Simulation summary

Calculations on Sr2CuSO2 (space group Immm) with r²SCAN (remark: doubtful: the cell and its end members may not have kept one structure) yield an E_mix (ref. Sr₂CuO₃ and Sr₂CuS₃, both Immm) of 241.6 meV per atom.
Calculations on a zirconium atom occupying an yttrium lattice site in yttrium tungsten boride YWB₄ (space group Pbam, orthorhombic) (sublattice concentration 1/8) with PBEsol yield a calculated E_LUMO − E_HOMO of 0.000 eV.
With WC, we obtain for ordered Zn₀.₅Cd₀.₅O (space group Cm, monoclinic) a volume of 13.6 Å3/atom.
With LDA, we obtain for the neutral gallium vacancy in palladium copper gallium oxide PdCuGaO₄ (space group Imma, orthorhombic) (simulation box of 28 atoms) (remark: doubtful: the moment doesn't fit the electron count, so bands are partly filled on this k-mesh) a total spin magnetic moment of the cell of 1.952 μ_B and a max. atomic spin moment m_s of 0.386 μ_B.
Calculations on a (001)-oriented surface of Rh-Pt compound Rh₂Pt₃ (space group I4/mmm, tetragonal) (film thickness 9.7 Å) with HSE06 yield a vacuum work function of 5.76 eV.
With SevenNet-l3i5 (machine-learned potential), we obtain for the Sc-Zr-Zn compound Sc₂Zr₃Zn₂ (space group R3m, rhombohedral) a bulk elastic modulus of 66 GPa.
With BEEF-vdW, we obtain for a chlorine atom occupying a tellurium lattice site in ordered MoSe₁.₅Te₀.₅ (space group P-6m2, hexagonal) (sublattice concentration 1/6) (remark: doubtful) a total spin magnetic moment of the cell of 0.210 μ_B and a max. atomic spin moment m_s of 0.052 μ_B.
With r²SCAN, we obtain for a (001) film of RhPtPd4 (about 13 Å thick (on the ordered crystal's own axes), with Ag for the outermost Pd) (remark: doubtful) a vacuum work function of 4.60 eV.
With r²SCAN+D3(BJ), we obtain for a (100)-oriented surface of copper niobate (CuNb₂O₆) (space group P-1, triclinic) (film thickness 7.3 Å) (remark: not the ground state) a magnetization M of 0.11 μB/atom.
Calculations on VWCo2Ge2 (space group Pmn21) with r²SCAN yield an E_form of -0.09 eV atom⁻¹.
When undoped Sr2Sb2O7 (weberite, Imma) is measured, the band gap is 4.0 eV. Calculations on the neutral antimony vacancy (site 1 of 2) in strontium pyroantimonate weberite (simulation box of 44 atoms) with HSE06 yield a calculated largest energy gap near the Fermi level of 0.684 eV, a calculated E_LUMO − E_HOMO of 0.684 eV and a total spin magnetic moment of the cell of 5 μ_B.
With HSE06, we obtain for Ni substituting for Zn in La2Rh4ZnGa3 (space group P-4m2) (1 in 4) (remark: doubtful: it includes the strain energy of another functional's geometry) an energy of substitution of 1.05 eV.
Calculations on the Sr-Pd-In compound SrPd₄In (space group F-43m, cubic) with MACE-MPA-0 (machine-learned potential) yield a bulk elastic modulus of 89 GPa.
With WC, we obtain for the Mn-Ir compound MnIr₃ (space group P6₃/mmc, hexagonal) (remark: not the ground state) a calculated VBM–CBM gap of 0.00 eV.
With vdW-DF2, we obtain for ordered Hg₀.₄Zn₀.₆Se₀.₄S₀.₂Te₀.₄ (space group Cm, monoclinic) a volume of 30.4 Å3/atom.
With r²SCAN+D3(BJ)-ATM, we obtain for neutral hydrogen at an interstitial site in cesium gold tin sulfide Cs₂Au₂SnS₄ (space group Fddd, orthorhombic) (simulation box of 36 atoms) a total spin magnetic moment of the cell of 1 μ_B and a max. atomic spin moment m_s of 0.183 μ_B.
With r²SCAN, we obtain for a neutral silver antisite on the indium site (site 1 of 2) in Ag-In compound AgIn (space group P6/mmm, hexagonal) (simulation box of 36 atoms) an average outward displacement of the defect's nearest neighbors of -0.017 angstrom and a maximum host-atom displacement of 0.024 angstrom.
With HISS, we obtain for a (010)-oriented surface of strontium calcium sulfide SrCa₅S₆ (space group C2/m, monoclinic) (film thickness 6.0 Å) an EA of 2.27 eV.
Calculations on the (110) surface of Mg2YAu (space group Cmcm) (12.1 Å film) with LDA yield a near-Fermi-level density of states (DOS, window half-width ≈ 0.2 eV) of 0.688 states/eV per atom.
Calculations on the copper tin oxide CuSnO₂ (space group P4mm, tetragonal) with LDA yield a calculated VBM–CBM gap of 0.00 eV.
With PBEsol, we obtain for the (110) surface of VWPd4 (space group P4/mmm) (7.7 Å film) a near-Fermi-level density of states (DOS, window half-width ≈ 0.2 eV) of 1.031 states/eV per atom.
With HSE12s, we obtain for a (110)-oriented surface of Hf-Zr-Ag compound HfZr₂Ag (space group P4/mmm, tetragonal) (film thickness 11.1 Å) a calculated VBM–CBM gap of 0.00 eV.
Calculations on a magnesium atom occupying a gallium lattice site in a sheet of ordered In₀.₅Ga₀.₅S₀.₅Se₀.₅ (sublattice concentration 1/9) with PBEsol yield an EA of 5.46 eV.
With HISS, we obtain for a (100)-oriented surface of zinc cadmium telluride Zn₂CdTe₃ (space group Cmc2₁, orthorhombic) (film thickness 19.7 Å) a calculated VBM–CBM gap of 2.63 eV.
With r²SCAN, we obtain for a palladium atom occupying a gold lattice site (site 1 of 2) in Sr-Au-Bi compound Sr₄Au₃Bi (space group I4/mmm, tetragonal) (sublattice concentration 1/15) an energy of substitution of 0.72 eV.
With r²SCAN, we obtain for a (11-20)-oriented surface of barium magnesium zinc germanide BaMg₂Zn₂Ge₂ (space group R-3m, rhombohedral) (film thickness 11.2 Å) a mean nearest-neighbour distance of 2.743 angstrom, a z_max − z_min of the slab's atomic positions of 9.374 angstrom and a min. internuclear distance of 2.511 angstrom.
With PBEsol, we obtain for the indium silver telluride InAg₈Te₆ (space group P1, triclinic) (intermediate pair) a d_min(In–In) of 4.670 angstrom.
Calculations on a chlorine atom occupying a fluorine lattice site (site 1 of 3) in cesium yttrium fluoride Cs₃YF₆ (space group P-1, triclinic) (sublattice concentration 1/18) with r²SCAN (remark: doubtful: it includes the strain energy of another functional's geometry) yield an energy of substitution of 1.83 eV.
With HSE12, we obtain for the (100) surface of Hg3Zn2Te5 (space group Imm2) (4.5 Å film) a calculated minimum direct band gap of 2.608 eV.
Calculations on a (11-20)-oriented surface of Y-Sc-Pd-Sn compound YScPd₄Sn₂ (space group R-3m, rhombohedral) (film thickness 6.9 Å) with LDA yield a vacuum work function of 3.80 eV.
With MACE-MPA-0 (machine-learned potential), we obtain for the Mn-Fe-Pd-Ni compound Mn₂FePd₃Ni₃ (space group R32, rhombohedral) (remark: not the ground state) an E_form of -0.01 eV atom⁻¹.
Calculations on Sc₄SnSbTe₂ (space group P2/m, monoclinic) with PBEsol yield a near-Fermi-level density of states (DOS, window half-width ≈ 0.4 eV) of 0.374 states/eV per atom, a modulus of rigidity (Hill average) of 37.66 GPa, a VRH Young's modulus of 95.36 GPa and a polycrystalline Poisson's ratio ν (Hill average) of 0.266.